formula; space group; system; functional; remark; energy of formation [eV]
Ca₂AsI; R3̄m, no. 166; neutral interstitial I (Iᵢ), 28-atom supercell, referenced to the pure elements; r²SCAN; -; 1.5
elpasolite K₂LiAlH₆; -; neutral missing Li atom (V_Li), 40-atom supercell, referenced to the pure elements; PBEsol; -; 2.7
Sc₁₀Ge₃As₃; P6̄2m, no. 189; neutral Ge antisite on the As site (Ge_As), 32-atom supercell, referenced to the pure elements; PET-OMat-S (machine-learned potential); -; 0.7
SrPbCdO₂Cl₂; Cm, no. 8; neutral Pb antisite on the Cd site (Pb_Cd), 28-atom supercell, referenced to the pure elements; revTPSS; doubtful: it includes the strain energy of another functional's geometry; 0.7
La2Mn2CGe2; C2/m; neutral Mn-on-Ge antisite, 28-atom cell, from the pure elements; r²SCAN; doubtful: the cells may be in different spin or electronic states, so their differences needn't come from the stated change; -0.4
anti-ThCr2Si2-type La₂BiO₂; -; neutral missing Bi atom (V_Bi), 25-atom supercell, referenced to the pure elements; r²SCAN; -; 1.3
Al₄NP₃; Amm2, no. 38; neutral missing N atom (V_N), 32-atom supercell, referenced to the pure elements; HSE06; doubtful: it includes the strain energy of another functional's geometry; 3.4
La₅Sn₃Br; P6₃/mcm, no. 193; neutral missing Sn atom (V_Sn), 36-atom supercell, referenced to the pure elements; r²SCAN; -; 3.3
Mg₄Pt₂Ag; R3̄m, no. 166; neutral interstitial Ag (Agᵢ), 28-atom supercell, referenced to the pure elements; HSE06; doubtful: it includes the strain energy of another functional's geometry; -0.1
chalcopyrite CuGaTe₂; I4̄2d, no. 122; neutral interstitial Ga (Gaᵢ), 32-atom supercell, referenced to the pure elements; PET-MAD-S 1.6+D3(BJ) (machine-learned potential); -; 1.5
ScHfPd₆; P6₃/mmc, no. 194; neutral missing Hf atom (V_Hf), 32-atom supercell, referenced to the pure elements; PBEsol; -; 5.7
Y₃Zr₂N₄; P3̄m1, no. 164; neutral missing N atom (V_N) (site 2 of 2), 36-atom supercell, referenced to the pure elements; PBEsol; -; 3.9